Calculated properties

| Crystal | Symmetry | System | Functional | Result |
|---|---|---|---|---|
| BaCaMg2 | No. 123 | - | MACE-MPA-0 (machine-learned potential) | lowest optical phonon frequency at Γ (imaginary shown as negative) 40.47 1/cm |
| CF5NS2 | No. 2 | at 4 GPa | r2SCAN+D3(BJ) | lowest optical phonon frequency at Γ (imaginary shown as negative) 61.74 1/cm |
| CsCl-type RuAl | - | +0.75% biaxial strain in the (110) plane | r2SCAN | lowest optical phonon frequency at Γ (imaginary shown as negative) 308.4 1/cm |
| Te | No. 148 | at 1.5 GPa | PET-OMAD-S (machine-learned potential) | lowest optical phonon frequency at Γ (imaginary shown as negative) 67.90 1/cm |
| WPtCd | No. 129 | - | MACE-MPA-0 (machine-learned potential) | lowest optical phonon frequency at Γ (imaginary shown as negative) 12.11 1/cm |
| BaRhAsO6 | No. 149 | - | MACE-MPA-0+D3(BJ) (machine-learned potential) | lowest optical phonon frequency at Γ (imaginary shown as negative) 90.19 1/cm |
| tau-MnAl | No. 123 | -2.4% biaxial strain in the (110) plane | SevenNet-l3i5 (machine-learned potential) | lowest optical phonon frequency at Γ (imaginary shown as negative) 264.0 1/cm |
| MgZn2Se2Te | Imm2 | - | HSE06 | lowest optical phonon frequency at Γ (imaginary shown as negative) 58.40 1/cm |
| Ga4In2As5Sb | No. 156 | - | r2SCAN | lowest optical phonon frequency at Γ (imaginary shown as negative) 26.55 1/cm |
| B2AsSb | No. 160 | -3% uniaxial strain along [1-100] | r2SCAN | lowest optical phonon frequency at Γ (imaginary shown as negative) 115.2 1/cm; orientation-averaged phonon thermal conductivity at 300 K 317.9 W/mK; lattice thermal conductivity perpendicular to the c axis at 300 K 374.0 W/mK; c-axis κ_lat at 300 K 205.6 W/mK; isotopically pure lattice thermal conductivity κ_pure at 300 K, averaged over x, y and z 411.1 W/mK |
| BaSrScAsO6 | F-43m | - | PBEsol | lowest optical phonon frequency at Γ (imaginary shown as negative) 103.3 1/cm; relative permittivity εr (electronic contribution, averaged over directions) 4.635; long-wavelength index of refraction (isotropic average) 2.153; birefringence n∥ − n⊥ relative to the optic axis 0.000 |
| NbMnRuIr | No. 216 | - | PET-OMat-S (machine-learned potential) | lowest optical phonon frequency at Γ (imaginary shown as negative) 160.3 1/cm |